## Au (space group Im-3m)
PBE results
bulk modulus B: 145 GPa
measured: Au (Fm-3m): bulk modulus = 167 GPa

## rhombohedral ordered Sn1.5Ge1.5N4 (space group R-3m)
r²SCAN+D3(BJ)-ATM results
bulk modulus B: 214 GPa